Computed values

decomposition of surface-bound CH3CH2OH to surface-bound CH2CH2OH and H on Mo(110) with 10.7 coadsorbed CO per nm², surface cell area 1.12 nm² by RPBE//rev-vdW-DF2 (remark: the barrier may be too high, as the path starts above the reactants' lowest state; the reactant is unbound in this method, so this means little) -> ETS − EIS, with the adsorbed reactant as initial state 1.86 eV
pristine β-Si3N4(0001), O atom (bonded to C and Si, and to Si of the surface; O-C 1.45 Å, O-Si 1.99 Å, O-surface Si 1.65 Å) of intact adsorbed Si(OEt)4, at a coverage of 0.67/nm² by r2SCAN ΔSCF on r2SCAN+rVV10 geometries (remark: its lab check passed, but had no case like this; the surface is metastable, as it has a lower form; partly dissociated, with a bond stretched by over 18%) -> binding energy Eb of the oxygen 1s level with respect to the vacuum level of the surface without adsorbates (calibrated to one measured line) 538.57 eV